- Zr6CN5 (space group No. 10): SCAN density of states within about 0.4 eV of the Fermi level 0.297 states/eV per atom
- WMoAl10 (space group No. 149): DFT-LDA density of states within about 0.4 eV of the Fermi level 0.180 states/eV per atom
- Zr3Mo2CrN6 (space group P3m1): r²SCAN (remark: not the ground state) density of states within about 0.4 eV of the Fermi level 0.361 states/eV per atom, spin polarisation near the Fermi level 7.75 %, largest spin moment on one atom 2.195 μB
- NiAs-type CrTe (space group P63/mmc), spins ferromagnetic: r²SCAN density of states within about 0.4 eV of the Fermi level 0.405 states/eV per atom, spin polarisation near the Fermi level 97.03 %, largest spin moment on one atom 3.595 μB [observed: CrTe (NiAs type, P63/mmc): ordered moment 2.45 μB (for Cr)]
- VPt3Se8 (space group No. 10): PBE+D3(BJ) density of states within about 0.4 eV of the Fermi level 0.391 states/eV per atom, spin polarisation near the Fermi level 48.77 %, largest spin moment on one atom 1.454 μB
- Cu6SeO5 (space group No. 8): rSCAN density of states within about 0.4 eV of the Fermi level 0.725 states/eV per atom
- Ir2CoNi5Si8 (space group No. 6), +2% uniaxial strain parallel to [010]: DFT-LDA density of states within about 0.4 eV of the Fermi level 0.321 states/eV per atom
- SbSn2 (space group No. 3): PBE+D3 (remark: doubtful) density of states within about 0.4 eV of the Fermi level 0.523 states/eV per atom